intermetallic TiWCu (space group P4/nmm) / DFT (r2SCAN) / crystallographic density Dx 11.21 g cm⁻³ / formation energy with respect to competing phases -8 meV per atom / energy of cohesion 5.64 eV atom⁻¹ / density of states at the Fermi energy 0.51 per eV per atom
RbCOF3 (space group P21/c) / hybrid DFT (HSE06) / calculated Eg^dir 8.53 eV
Ru4AlGe3 (ruthenium aluminum germanide) (space group P4/mmm), (110) surface / DFT (r2SCAN) / work function φ 4.8 eV
ScAl7Ti8N16 (scandium aluminum titanium nitride) (space group P-1) / DFT (r2SCAN) / K0 274 GPa
Rb2SnO2S (space group Cmcm) / r2SCAN+rVV10 / calculated bandgap 2.8 eV
Ca4ZrN4 (calcium zirconium nitride) (space group P-1) / r2SCAN+rVV10 / crystallographic density Dx 3.37 g cm⁻³ / formation energy with respect to competing phases 2 meV per atom / energy of cohesion 5.15 eV atom⁻¹
intermetallic Ca16Mg7MnBi16 (space group P1) / r2SCAN+rVV10 / calculated bandgap 0.6 eV
Zr3GaC2 (space group P63/mmc) / DFT (r2SCAN) / surface energy for the energetically favored orientation and termination 1.98 J m-2 / work function Φ for the most stable facet and termination 4.50 eV
intermetallic Co4OsAl (space group C2/m) / DFT (r2SCAN) / crystallographic density Dx 10.46 g cm⁻³ / formation energy with respect to competing phases 126 meV per atom / energy of cohesion 5.13 eV atom⁻¹ / density of states at the Fermi energy 0.65 per eV per atom
Hf4ZrC4 (hafnium zirconium carbide) (space group P-1) / DFT (r2SCAN) / shear modulus of elasticity 153 GPa / modulus of elasticity 366 GPa
GdGaO3 (space group Pnma), (001) surface / DFT (r2SCAN) / E_surf 1.5 J m-2
intermetallic La4PtCu3 (space group Pm) / DFT (r2SCAN) / magnetic moment per atom 0.0 μB per atom